| Compound | Space group | Functional | Formation energy [eV per atom] |
|---|---|---|---|
| Sc2HfZr3Al6 | P1, no. 1 | DFT-r2SCAN | -0.47 |